| formula | space group | system | method | remark | result |
|---|---|---|---|---|---|
| reaction Al(N(CH3)2)(Cp)* → Al(N(CH3)2)* + (Cp)* on Al-terminated RuAl(100) | - | - | optB88-vdW//rev-vdW-DF2 | the same calculation in rev-vdW-DF2 missed its lab check | barrier height from the adsorbed reactant to the transition state 0.49 eV |
| an isolated pair of neutral S and I atoms | - | lowest electronic state found, the interaction energy over the bare nuclei's repulsion | scalar-relativistic r2SCAN | not checked against measurements | V(r)/[Z₁Z₂e²/(4πε₀r)] at a separation of 0.6 Å 0.0451; V(r)/[Z₁Z₂e²/(4πε₀r)] at a separation of 0.7 Å 0.0317; V(r)/[Z₁Z₂e²/(4πε₀r)] at a separation of 0.8 Å 0.0226; V(r)/[Z₁Z₂e²/(4πε₀r)] at a separation of 0.9 Å 0.0167; V(r)/[Z₁Z₂e²/(4πε₀r)] at a separation of 1 Å 0.0126; V(r)/[Z₁Z₂e²/(4πε₀r)] at a separation of 1.1 Å 0.00947 |
| Ti(NH3)Br(ads) → Ti(NH3)(ads) + Br(ads) on TiN(100) with mixed N/Ti termination | - | - | harmonic transition-state theory on RPBE//rev-vdW-DF2 | - | log10 of the rate constant of the forward reaction in s⁻¹ at 200 °C 2.1; log10 of the rate constant of the forward reaction in s⁻¹ at 300 °C 4.2; log10 of the rate constant of the forward reaction in s⁻¹ at 400 °C 5.7 |
| non-crystalline InGaZnO4 formed by cooling at 270 kelvin per picosecond | - | Zn atom (bonded to 4 O; 3.70 Å from the defect) at an O vacancy (charge 0; the missing O was bonded to 1 In, 1 Ga and 2 Zn; nearest metals Zn at 1.8 Å, Ga at 1.9 Å, In at 2.0 Å, Zn at 2.5 Å and Zn at 3.7 Å) | r²SCAN | such values missed their lab check; a learned potential made the glass | C_Q (e²qQ/h) of ⁶⁷Zn 16.8 MHz; electric field gradient asymmetry parameter 0.47 |
| clean monoclinic WO3(001) slab | - | - | PBEsol ΔSCF on r2SCAN+rVV10 geometries | its lab check passed, but had no case like this; its calibration, in a metal, may not carry over | W 4f7/2 core-electron binding energy (CEBE) in the slab interior at ~8 Å depth, referred to vacuum and anchored to one measured line 41.08 eV |
| a-In-Ga-O (cation ratio In:Ga = 1:5) | - | O atom (bonded to 1 In and 2 Ga; to 2 In and 2 Ga without the defect; 2.45 Å from the defect) at an O vacancy (charge +2; the missing O was bonded to 1 In and 3 Ga; nearest metals In at 2.0 Å, Ga at 2.2 Å, Ga at 2.4 Å, Ga at 2.8 Å and Ga at 3.3 Å) | HSE06 on r2SCAN geometries | such values missed their lab check; a learned potential made the glass; includes a lasting rearrangement of the glass | nuclear quadrupole coupling constant C_Q of ¹⁷O 4.45 MHz |
| amorphous SiBCN with 8% H (modelled as Si28B24N54C8H10) | - | one CH4 molecule, at one cell's bottleneck, in a ring of 7 Si, 2 B and 9 N atoms, centred 1.58 Å from the nearest atom of the undisturbed glass, closest contact H to H 1.57 Å | r2SCAN+rVV10 | the glass is a bond-switching model; for the intact gas, which may also react with the glass | length of the jump through the saddle point 1.5 Å; maximum net host-atom displacement Δr_max for the jump 0.2 Å; diffusion barrier of that individual hop from its less stable site, with coarser settings 0.01 eV; energy barrier for that single jump from its lower-energy side at coarser settings 0.16 eV |
| gas-phase dissociative electron attachment e⁻ + InMe(OAc) → In(OAc)⁻ + CH3 | - | - | ωB97M-V//ωB97X-D3(BJ) | not checked against measurements | reaction threshold energy from thermochemistry at 0 K 0.56 eV |
| SiCl2CH3(ads) → SiClCH3(ads) + Cl(ads) on NiSi(111) with mixed Ni/Si termination | - | - | harmonic transition-state theory on optB88-vdW//rev-vdW-DF2 | the same calculation in rev-vdW-DF2 missed its lab check on barriers | log10 of the rate constant of the forward reaction in s⁻¹ at 200 °C 9.7; log10 of the rate constant of the forward reaction in s⁻¹ at 300 °C 10.2; log10 of the rate constant of the forward reaction in s⁻¹ at 400 °C 10.6; base-10 logarithm of the per-site reverse rate constant in s⁻¹ at 300 °C and unit coverages 5.9 |
| monoclinic zirconium oxide | P21/c | Co dopant on a Zr site, global-minimum configuration found for each charge state | HSE06 | the supercell may bias an open shell's anisotropy; not checked against measurements | linear strain dependence of the formation energy under in-plane biaxial tension on (001), defect charge -1, Fermi level pinned at the valence band edge 61 meV/%; ∂E_form/∂ε for [100] uniaxial loading with free lateral relaxation, tensile strain positive, charge -1, Fermi energy at the VBM -5 meV/% |
| AlMe3 adsorbed on 4H-SiC(0001), with one OH on each top Si atom | - | adsorbed as the whole molecule, 1.02 per square nanometre | r2SCAN+rVV10 | not checked against measurements; an idealized termination; counts from the monomer, though the vapour can be largely dimers | adsorption energy, defined as E(adsorbate/surface) − E(surface) − E(free adsorbate) -0.83 eV |
| gaseous GeHF2Cl | - | name: chlorodifluorogermane | PBE0-D3(BJ)//ωB97X-D3(BJ) | - | first vertical ionization energy 12.52 eV |
| low quartz (silicon dioxide) | - | C dopant on an O site, charge -1, spin 1/2, about C1 symmetry, nucleus: Si with 3 O at 1.64 to 1.65 Å and 1 C at 1.74 Å, 1.74 Å from the atom with the most spin | PBEsol on HSE06 geometries | - | atomic spin population (Voronoi partitioning) 0.043 electrons |
| gas-phase dissociation InMe(hfac) → In(hfac) + CH3 | - | hfac: hexafluoroacetylacetonato | B2GP-PLYP-D3(BJ)//ωB97X-D3(BJ) | not checked against measurements | energy required to break the bond at T = 0 K 0.55 eV |
| aqueous [OsO4(OH)]⁻ ion | - | singlet, trigonal-bipyramidal structure | ωB97M-V/SMD//B3LYP-D4 with no outer waters | - | HOMO level -9.968 eV; orbital energy of the possibly diffuse LUMO -1.489 eV; gas-to-solution transfer energy (continuum solvent model) -256.0 kJ mol⁻¹; dipole moment about the center of mass 3.24 D |
| a-InGaZnO (In:Ga:Zn = 3:1:2) | - | Zn atom (bonded to 4 O; 3.67 Å from the defect) at an O vacancy holding two H (charge +2; as one H on metal and a hydroxyl; the missing O was bonded to 1 In, 1 Ga and 2 Zn; nearest metals Zn at 1.7 Å, Ga at 2.0 Å, Zn at 2.1 Å, In at 3.0 Å and Ga at 3.4 Å) | r²SCAN | such values missed their lab check; a learned potential made the glass; includes a lasting rearrangement of the glass; the sign means little, as η is near 1 | C_Q (e²qQ/h) of ⁶⁷Zn 18.6 MHz; electric field gradient asymmetry parameter 0.99 |
| the reaction Co(iPr-amd)2* → Co(CH3CH(CH3)NC(CH2)NCH(CH3)CH3)(iPr-amd)* + H* on Si-terminated CoSi2(111) precovered with 5.4 Cl per nm² | - | 1.49 nm² cell, iPr-amd: N,N'-diisopropylacetamidinate | harmonic transition-state theory on optB88-vdW//rev-vdW-DF2 | the same calculation in rev-vdW-DF2 missed its lab check on clean surfaces' barriers; includes a transfer of charge that depends on the cell, and is probably overstated; may be too fast, as any rise to the separated fragments isn't counted | log10 of the rate constant of the forward reaction in s⁻¹ at 200 °C -3.0; log10 of the rate constant of the forward reaction in s⁻¹ at 300 °C -0.4; log10 of the rate constant of the forward reaction in s⁻¹ at 400 °C 1.4 |
| the reaction Rh(CO)* → Rh* + CO* on Rh(111) precovered with 7.9 O per nm² | - | 1.01 nm² cell | RPBE//rev-vdW-DF2 | the layer rearranges into a higher form than its reference, and a lower one may exist; the search may have missed a lower arrangement of the layer | barrier height from the adsorbed reactant to the transition state 0.93 eV; reverse activation energy relative to the separately adsorbed products 0.81 eV; ΔE_TS relative to the clean surface (gas-phase reference for both) 1.49 eV |
| dimerized Si(100)-(2×1) surface saturated with one H atom per dimer atom | - | (benzene)(1,3-cyclohexadiene)ruthenium adsorbed, simulation cell cross-section 1.18 nm² | HSE06-D3(BJ)//r2SCAN+rVV10 | not checked against measurements | adsorption energy of the intact molecule, negative when bound -0.71 eV |
| monoclinic hafnium dioxide | - | vacant Hf site next to a Nb dopant on a Hf site, at the energy minimum of the migration path | PBEsol | a rival form or path lies close; not checked against measurements | V_rel (q = -3, E_F = VBM) 7.1 Å3; relaxation volume (charge state -3, electron reservoir at the CBM) 2.6 Å3 |
| hafnium (Hf) | P63/mmc | Zn_Hf at the (0001) I2 stacking fault | r²SCAN | not checked against measurements | E_seg at the site nearest the fault plane, negative for binding -0.188 eV |
| HfZrO4 | Pc | Sb on Hf's site, polar orthorhombic phase, Hf and Zr in alternate (001) planes, charge -2, spin 1/2, about C1 symmetry, nucleus: O with 2 Zr at 2.00 to 2.23 Å and 1 Hf at 2.11 Å, 2.23 Å from the atom with the most spin | HSE06 | this charge is never the stable one; a lower, rearranged state exists | ¹⁷O isotropic hyperfine coupling constant -12.1 MHz; ¹⁷O anisotropic hfi parameter (A∥ − a)/2 -3.70 MHz; ¹⁷O quadrupolar coupling constant C_Q 1.70 MHz; asymmetry parameter η 0.49; atomic spin population (Voronoi partitioning) 0.060 electrons; spin-up minus spin-down s occupation in the atom's PAW sphere 0.001 electrons |
| Mo(110) with a terrace O density of 3.6 per nm² | - | etch step *MoO + *O → MoO2(g) (the Mo is an adatom, and takes O from the terrace), 1.12 nm^2 surface supercell | r2SCAN+rVV10 | not checked against measurements; the open-shell product is less sure | reaction energy including product desorption 6.44 eV; desorption energy (E_des) of the gas-phase product 6.60 eV |
| a-HfO2/a-Al2O3 stack | - | interstitial H (charge -1; 0.1 Å into the amorphous HfO2 from the interface; nearest its centre are H at 0.0 Å, Hf at 1.9 Å and Hf at 1.9 Å) in a stack | PBEsol on HSE06 geometries | atoms' shifts narrowly missed their lab check; one small model of the interface; includes a wider rearrangement of the stack | defect-induced initial-state O 1s binding-energy shift for one atom 2.4 Å from the defect center (highest value among 4 site types at that distance) -0.02 eV; defect-induced initial-state ΔE_B(O 1s) for one atom at a distance of 2.6 Å from the defect center -0.19 eV; defect-induced initial-state ΔE_B(Al 2p) for one atom at a distance of 2.7 Å from the defect center -0.24 eV; defect-induced initial-state ΔE_B(O 1s) for one atom at a distance of 2.9 Å from the defect center -0.17 eV; defect-induced initial-state ΔE_B(O 1s) for one atom at a distance of 3.1 Å from the defect center -0.11 eV; initial-state Al 2p BE shift due to the defect for the atom with the lower of 2 distinct values 3.2 Å from its center -0.16 eV |